{"formula": "Ti4GaCuZn6", "sg": "P2/m", "case": "1 + 1 superlattice", "xc": "DFT (PBEsol)", "formation energy from the elements [eV atom⁻¹]": -0.2}